With r2SCAN meta-GGA, we obtain for Cs4PdPtH4 (Cmmm) a calculated minimum direct energy gap of 1.498 eV.
With HSE06 hybrid DFT, we obtain for GaAl4As3Bi2 (R3m) (on the lattice of GaAl4As3Sb2) a calculated minimum direct energy gap of 0.439 eV.
With HSE06 hybrid DFT, we obtain for BiPO4 (Cmcm) a calculated minimum direct energy gap of 5.466 eV.
With HSE06+D3(BJ), we obtain for ordered MoS0.5SeTe0.5 (R3m) (+2.4% biaxial strain in the (0001) plane) a calculated minimum direct energy gap of 0.731 eV.